First-principles data

Task: estimate the r²SCAN result for an O atom (bonded to 1 In, 1 Ga and 1 Zn; 3.35 Å from the defect) at an O vacancy holding one H (charge +1; as H on metal; the missing O was bonded to 2 In, 1 Ga and 1 Zn; nearest metals Ga at 1.8 Å, In at 2.2 Å, In at 2.6 Å, Zn at 3.6 Å and Zn at 3.7 Å) in low-density amorphous structure of InGaZnO4 at 5.53 grams per cubic centimetre (remark: such values missed their lab check; a learned potential made the glass; includes a lasting rearrangement of the glass).
Answer: ¹⁷O quadrupolar coupling constant C_Q -4.77 MHz and ηQ 0.72

Task: estimate the LAK on r2SCAN geometries result for an O atom (of a hydroxyl; neighbours Zn at 2.05 Å (which has 4 O), Zn at 2.05 Å (4 O), Zn at 2.15 Å (4 O); H at 0.987 Å; 0.99 Å from the defect) at interstitial H (charge +1; as a hydroxyl; nearest metals Zn at 2.5 Å, Zn at 2.5 Å, Zn at 2.6 Å, Zn at 2.7 Å and Ga at 3.2 Å) in amorphous indium gallium zinc oxide with an atomic ratio of In:Ga:Zn = 1:1:4 (remark: such values missed their lab check; a learned potential made the glass).
Answer: ¹⁷O quadrupolar coupling constant C_Q -5.14 MHz and ηQ 0.30